Simulation summary

Within ωB97X-D3(BJ), TS(InCl3 + SiHCl3 → In(SiCl3)Cl2 + HCl, gas-phase silylation) (singlet path) is found to have a bond-breaking In···Cl distance of 2.56 Å, an In–Cl Mayer BO (bond being broken) of 0.53, a bond-breaking H···Si distance of 1.90 Å, a H–Si Mayer BO (bond being broken) of 0.32, a forming In–Si bond length of 2.73 Å and a Mayer bond order of the developing indium–silicon bond of 0.49.

gaseous InCl2I was studied in PBE0-D3(BJ), where its distance from the central In to the ligand Cl atom equals 2.303 Å, its distance from the central In to the ligand I atom equals 2.619 Å, its IAO atomic charge at the In centre equals 0.85 e and its Bader charge of the central In atom equals 1.46 e.

Within ωB97X-D3(BJ), the ligand-exchange pathway from InCl3 + Al(C2H5)3 to In(C2H5)Cl2 + Al(C2H5)2Cl in the gas phase is found to have an In–Cl bond distance (reacting bond, first reactant) of 2.28 Å, a MBO of the reacting In–Cl bond in reactant 1 of 1.06, an In Hirshfeld charge (first reactant) of 0.67 e, a R_Al–C (reacting bond in reactant 2) of 1.96 Å, a Mayer bond order of the second reactant's reacting aluminum–carbon bond of 1.03 and a q_Hirshfeld(Al) in reactant 2 of 0.57 e.

the gas-phase formation of InClF2 and HF from InF3 and HCl by protonolysis was studied in ωB97X-D3(BJ), where its distance between the newly bonded In and Cl atoms in the first product equals 2.27 Å, its Mayer bond order of the new In-Cl bond in the first product equals 1.09, its Hirshfeld partial charge on the In atom of the first product equals 0.87 e, its length of the new hydrogen–fluorine bond in the second reaction product equals 0.93 Å and its Mayer bond index for the H-F bond formed in the second product equals 0.97.

gaseous InCl2(dmae) (dmae: 2-dimethylaminoethoxo) was studied in PBE0-D3(BJ), where its distance from the central In to the ligand Cl atom equals 2.331 Å, its distance from the central In to the ligand O atom equals 2.012 Å, its distance from the central In to the ligand N atom equals 2.297 Å, its IAO atomic charge at the In centre equals 1.07 e and its Bader charge of the central In atom equals 1.72 e.

gaseous InCl2(StBu) (name: (tert-butanethiolato)dichloroindium) was studied in ωB97X-D3(BJ), where its center-to-ligand In-Cl separation equals 2.303 Å, its In–S separation equals 2.324 Å, its angle Cl-In-Cl equals 113 deg, its smallest chlorine–indium–sulfur angle equals 120 deg and its θ_max(Cl–In–S) equals 127 deg.

gaseous InCl2(dmp)⁺ (doublet, cation of: dichloro(3-dimethylaminopropyl)indium) was studied in ωB97X-D3(BJ), where its center-to-ligand In-Cl separation equals 2.270 Å, its center-to-ligand In-C separation equals 2.474 Å, its In–N separation equals 2.214 Å, its smallest carbon–indium–chlorine angle equals 103 deg, its θ_max(C–In–Cl) equals 104 deg and its C-In-N bond angle equals 82 deg.

Within ωB97X-D3(BJ), the ligand-exchange pathway from In(CH3)3 + BCl3 to In(CH3)2Cl + BCl2CH3 in the gas phase is found to have a distance between the newly bonded In and Cl atoms in the first product of 2.36 Å, a Mayer bond order of the new In-Cl bond in the first product of 0.92, a Hirshfeld partial charge on the In atom of the first product of 0.62 e, a length of the new boron–carbon bond in the second reaction product of 1.56 Å, a Mayer bond index for the B-C bond formed in the second product of 1.21 and a Hirshfeld charge at the B center of the second product of 0.18 e.

gaseous InCl(OH2)⁺ (doublet, cation of: aquachloroindium) was studied in ωB97X-D3(BJ), where its In–Cl separation equals 2.282 Å, its In–O separation equals 2.262 Å and its Cl-In-O bond angle equals 98 deg.

Within PBE0-D3(BJ), gaseous [InCl2(SH)]2 is found to have a distance from the central In to the ligand Cl atom of 2.314 Å, a distance from the central In to the ligand S atom of 2.557 Å, an IAO atomic charge at the In centre of 0.84 e, a Bader charge of the central In atom of 1.54 e and a M···M distance (M = central atom) of 3.498 Å.

gaseous InCl2(NMe3)⁺ (singlet, cation of: dichloro(trimethylamine)indium) was studied in ωB97X-D3(BJ), where its center-to-ligand In-Cl separation equals 2.251 Å, its In–N separation equals 2.184 Å, its angle Cl-In-Cl equals 141 deg, its smallest chlorine–indium–nitrogen angle equals 108 deg and its θ_max(Cl–In–N) equals 111 deg.

gaseous InCl2(NMe3) (name: dichloro(trimethylamine)indium) was studied in ωB97X-D3(BJ), where its center-to-ligand In-Cl separation equals 2.379 Å, its In–N separation equals 2.326 Å, its angle Cl-In-Cl equals 114 deg and its Cl-In-N bond angle equals 95 deg.

Within ωB97X-D3(BJ), the InCl3···SiHCl3 precursor complex on the gas-phase silylation pathway to In(SiCl3)Cl2 + HCl (singlet) is found to have an In-Cl internuclear distance for the bond broken in going from reactants to products of 2.31 Å, a Mayer bond order (MBO) of the In–Cl bond cleaved during the reaction of 0.99, a H-Si internuclear distance for the bond broken in going from reactants to products of 1.46 Å, a Mayer bond order (MBO) of the H–Si bond cleaved during the reaction of 0.93, an In–Si separation for the bond created by the reaction of 3.65 Å and an In-Si Mayer bond order (bond formed by the reaction) of 0.02.